DFT results

Co$_{8}$Sc$_{3}$Sn (P3m1) by r²SCAN -> near-Fermi-level density of states (DOS, window half-width ≈ 0.4 eV) 0.858 states/eV per atom, spin polarization around the Fermi energy -56.88 %, maximum atom-resolved spin moment 1.818 μB
ordered Cs$_{0.75}$Rb$_{0.25}$MgP (I4mm) by r²SCAN -> average volume per atom 29 Å^3/atom